Computed values

DFT (r2SCAN) predicts that a Zn atom (bonded to 4 O at 1.92 to 1.99 Å) in InGaZnO4 (amorphous, low density, 5.53 g/cm³) (defect-free, quenched sample 1) (remark: such values missed their lab check; a learned potential made the glass) has a quadrupole coupling C_Q of ⁶⁷Zn of 25.7 MHz and a field-gradient asymmetry η of 0.04.